r2SCAN predicts that Sc<sub>2</sub>SeP (#166) has a DOS within ~0.2 eV of E<sub>F</sub> of 0.388 states/eV per atom, an average v<sub>F</sub> of 5.609 10⁵ m/s, a directionally averaged bare plasma frequency of 4.418 eV, an in-plane Drude plasma frequency of 4.828 eV, an intraband plasma frequency ω<sub>p</sub> (E ∥ c) of 3.455 eV and a directionally averaged resistivity–mean free path product of 15.67 10⁻¹⁶ Ω m².

r2SCAN gives full-Heusler ScPd<sub>2</sub>Sn a ΔE<sub>f</sub> of -0.90 eV per atom.

PBEsol gives intermetallic HfTaNbAu (#216) a C44 of 86.28 GPa, a directionally averaged bare plasma frequency of 4.416 eV, a directionally averaged resistivity–mean free path product of 10.18 10⁻¹⁶ Ω m², an isotropic Poisson ratio (VRH) of 0.346, a longitudinal wave speed c<sub>L</sub> in a polycrystal of 4.197 km/s and an isotropic aggregate V<sub>S</sub> of 2.034 km/s.

r2SCAN gives molybdenum cobalt rhodium germanide (MoCoRh<sub>5</sub>Ge) (#47) a minimum optical phonon frequency ω<sub>min</sub> at the Γ point (imaginary modes negative) of 93.03 1/cm.